Computed values

Formula  Space group  Case  Functional  Average distance from each atom to its closest neighbor [Å]  Mean distance d_avg of the 4 nearest atoms from the Al site [Å]
trigonal ordered AlP₀.₂₅As₀.₇₅  P3m1  on the lattice of Ga4PAs3  r2SCAN  2.418  2.431